{"formula": "ZrTi5N6", "sg": "C2/m", "xc": "DFT (LDA)", "DOS within ~0.4 eV of EF [states/eV per atom]": 0.411}
{"formula": "Ge3 S1 Se2", "sg": "No. 164", "xc": "MACE-MPA-0 (machine-learned potential)", "minimum optical phonon frequency ω_min at the Γ point (imaginary modes negative) [cm-1]": -55.09}
{"formula": "ZrN", "sg": "P63/mmc", "case": "on the lattice of NbN", "xc": "LAK", "computed band gap [eV]": 0.00, "expt.": "unstrained ZrN (NaCl type, Fm-3m): band gap = 0 eV (a metal, no gap)"}
{"formula": "Bi1 Co4 Li3 O8", "sg": "No. 12", "xc": "PBE+U", "formation enthalpy [eV/atom]": -1.58}